Simulation summary

According to DFT-PBEsol, Li2TlAsS4 [I-42m] has a static dielectric constant of 13. At the SG4 level, SrCaNBr [P-3m1] shows a static dielectric constant of 15. According to DFT-PBEsol, CaNb2O6 (calcium metaniobate) [C2/m] has a static dielectric constant of 16. When CaNb2O6 (Pbcn) is measured, the static permittivity is 22.8 (298 K, component 11, at 5-500 kHz).